1. a free-standing (100) film of 2 cation layers cut from monoclinic (P21/c) HfO2, bare: r²SCAN+rVV10 (remark: not checked against measurements) surface stress component parallel to the 5.18 Å lattice vector (positive = tensile) 0.00 N/m, transverse surface stress (90° to the 5.18 Å cell axis, tensile > 0) -0.95 N/m, magnitude of the surface stress f_xy (x along the 5.18 Å cell edge) 0.00 N/m
2. unsupported 8-cation-layer Hf0.5Zr0.5O2 (100) slab cleaved from the tetragonal P42/nmc phase, Miller indices referred to a 3.6 × 3.6 × 5.2 Å cell, alternating Hf and Zr planes, 2 O each replaced by 2 F per surface per 37 Å² cell: r²SCAN+rVV10 (remark: not checked against measurements; it may have no barrier to the lower form; only metastable) surface stress component parallel to the 5.18 Å lattice vector (positive = tensile) -0.45 N/m, transverse surface stress (90° to the 5.18 Å cell axis, tensile > 0) 0.46 N/m, magnitude of the surface stress f_xy (x along the 5.18 Å cell edge) 0.01 N/m